TiSnPt2S8 [P2/m]
functional: rVV10
softest optical mode frequency at q = 0 (negative if unstable): -71.44 1/cm

PtAu4Cu3 [Pmmm]
functional: PET-OMat-S (machine-learned potential)
softest optical mode frequency at q = 0 (negative if unstable): 52.01 1/cm

YScOS2 [P4/nmm]
functional: MACE-MPA-0 (machine-learned potential)
softest optical mode frequency at q = 0 (negative if unstable): 49.75 1/cm

Au2SnBi [P3m1]
functional: SevenNet-l3i5 (machine-learned potential)
softest optical mode frequency at q = 0 (negative if unstable): 12.80 1/cm

V2ZrCo3 [P4/mmm]
functional: MACE-MPA-0 (machine-learned potential)
softest optical mode frequency at q = 0 (negative if unstable): 71.96 1/cm

LaIrPd [Imma]
functional: PET-MAD-S 1.6 (machine-learned potential)
softest optical mode frequency at q = 0 (negative if unstable): 41.69 1/cm

Ba3NaMg4 [P4/mmm]
functional: PET-MAD-S 1.6 (machine-learned potential)
softest optical mode frequency at q = 0 (negative if unstable): 33.90 1/cm

Ca3Sn2O7 [I4/mmm]
functional: PBEsol
softest optical mode frequency at q = 0 (negative if unstable): -129.4 1/cm

ordered Sn0.2Si0.8C [P3m1]
functional: GFN1-xTB (tight binding)
softest optical mode frequency at q = 0 (negative if unstable): 87.96 1/cm

Hf5IrGa2 [I4/mmm]
functional: PBEsol
softest optical mode frequency at q = 0 (negative if unstable): 83.72 1/cm

Ta5Fe4Cu [P4/mmm]
functional: PET-OMat-S (machine-learned potential)
softest optical mode frequency at q = 0 (negative if unstable): 42.46 1/cm

In3Ga3AsN5 [Pm]
functional: PET-MAD-S 1.6 (machine-learned potential)
softest optical mode frequency at q = 0 (negative if unstable): 32.38 1/cm

C10H12O8 [P-1]
functional: rVV10
softest optical mode frequency at q = 0 (negative if unstable): 46.95 1/cm

NbIr2Co [Ama2]
functional: PBEsol
softest optical mode frequency at q = 0 (negative if unstable): 105.5 1/cm

Cd3Zn3S2Te4 [Pm]
functional: PET-OMat-S+D3(BJ) (machine-learned potential)
softest optical mode frequency at q = 0 (negative if unstable): 20.05 1/cm

Ti2PtNiGe2 [R3m]
functional: MACE-MPA-0 (machine-learned potential)
softest optical mode frequency at q = 0 (negative if unstable): 91.63 1/cm

BaSr2Ag4 [Immm]
functional: PBEsol
softest optical mode frequency at q = 0 (negative if unstable): 43.72 1/cm

BaLuCuCoO5 [P4mm]
functional: MACE-MPA-0 (machine-learned potential)
softest optical mode frequency at q = 0 (negative if unstable): 70.63 1/cm

Hf3Pt [Pm-3n]
functional: SOGGA
softest optical mode frequency at q = 0 (negative if unstable): 77.73 1/cm

Nb3W [Immm]
functional: PBEsol
softest optical mode frequency at q = 0 (negative if unstable): 149.3 1/cm

CsKPdSi2 [P-6m2]
functional: SevenNet-0 (machine-learned potential)
softest optical mode frequency at q = 0 (negative if unstable): -34.24 1/cm

AgAuCdSiSe4 [I-4]
functional: r²SCAN
softest optical mode frequency at q = 0 (negative if unstable): -27.08 1/cm

Ba3Ni [Cmmm]
functional: HSE06
softest optical mode frequency at q = 0 (negative if unstable): 40.90 1/cm

KTl2TaSe4 [I-42m]
functional: r²SCAN
softest optical mode frequency at q = 0 (negative if unstable): 28.43 1/cm

Li4Co3IrTe8 [R-3m]
functional: SevenNet-l3i5 (machine-learned potential)
softest optical mode frequency at q = 0 (negative if unstable): -124.6 1/cm

RbAuTeSe2 [C2/c]
functional: PET-OMat-S+D3(BJ) (machine-learned potential)
softest optical mode frequency at q = 0 (negative if unstable): 22.40 1/cm

CoAgAl [P3m1]
functional: EAM (force field)
softest optical mode frequency at q = 0 (negative if unstable): 48.16 1/cm

USi3 [Pm-3m], +1.5% (001) biaxial strain
functional: PBEsol
softest optical mode frequency at q = 0 (negative if unstable): 176.5 1/cm

Zr5Al2Ge3 [R-3m]
functional: PET-OMat-S (machine-learned potential)
softest optical mode frequency at q = 0 (negative if unstable): 52.51 1/cm

HfV2SnS8 [P2/m]
functional: rVV10
softest optical mode frequency at q = 0 (negative if unstable): -120.3 1/cm

ordered Mg0.25Zn0.75Se [P-43m]
functional: HISS
softest optical mode frequency at q = 0 (negative if unstable): 75.94 1/cm

La2ZnSi [P4/mmm]
functional: PBEsol
softest optical mode frequency at q = 0 (negative if unstable): -98.19 1/cm